{"compound": "an O vacancy near the interface of amorphous Al2O3 on amorphous In3GaZn2O8", "system": "6.6 Å into the amorphous In3GaZn2O8 from interface 2, total charge 0, reaction: the O vacancy + H2 → 2 H on its cations", "method": "r2SCAN+rVV10", "remark": "one path at one site in one model; the H2 is bound to the site; an end point may not be fully relaxed; more than one step, with one saddle converged; not checked against measurements", "activation energy for the reverse reaction, Ea,r [eV]": 1.02}
{"compound": "magnesium impurity at the asymmetric Σ9 CSL boundary on (111)/(1̄1̄5), tilted about [11̄0], in fcc Cu", "system": "A = 1.00 nm² per solute", "method": "RPBE", "remark": "only its sign in r2SCAN was checked against measurements", "free-surface minus interface segregation energy per solute atom (Rice-Wang, negative = embrittling), with the solute at its as-cleaved surface site [eV]": 0.04}
{"compound": "reaction Mo((CH3)3CN)2(N(CH3)2)2* → Mo((CH3)3CN)2(N(CH3)2)* + N(CH3)2* on Mo(110) precovered with 4.6 H per nm²", "system": "1.75 nm² surface supercell", "method": "harmonic transition-state theory on optB88-vdW//rev-vdW-DF2", "remark": "the same calculation in rev-vdW-DF2 missed its lab check on clean surfaces' barriers; may be too fast, as any rise to the separated fragments isn't counted", "log10 k_fwd (s⁻¹) at 200 °C": 6.3, "log10 k_fwd (s⁻¹) at 300 °C": 7.5, "log10 k_fwd (s⁻¹) at 400 °C": 8.4, "log10 of the unblocked reaction probability per gas-surface encounter at 300 °C (no blocking by the layer)": 0.0}
{"compound": "polar Pca2₁ phase of HfO₂ with 6.25 cat.% Al and compensating vacancies on 1.56% of O sites", "system": "(001) layer, 0% biaxial strain, one quasi-random Hf₃₀Al₂O₆₃ structure, lowest polarization-inversion path found with no constraint on the path, 32 formula units", "method": "r2SCAN+rVV10", "remark": "not checked against measurements", "ferroelectric switching barrier [meV per formula unit]": 35.9}